DFT results

transition-state theory on ωB97M-V//r2SCAN+rVV10 gives the reaction O-H* + MoOCl4 → O-MoOCl3* + HCl on amorphous SiO2 with 4.1 OH per nm² (1.45 nm² cell, gas at 10 Pa) (remark: not checked against measurements; one patch of a glass that a learned potential made; the slab has a lower form) an Arrhenius activation energy for product desorption into the gas phase at 250 °C of 0.31 eV and a log10 k in s⁻¹ for the product desorption step at 250 °C of 12.8.